| compound | symmetry | case | functional | calculated electronic band gap [eV] |
|---|---|---|---|---|
| Ti3WNi2 intermetallic | P4/mmm | (101)-oriented surface, t_film = 11.7 Å | PBEsol | 0.0 |
| Ti2Ir3Sn2 intermetallic | R3m | (11-20)-oriented surface, t_film = 11.0 Å | HSE06 | 0.0 |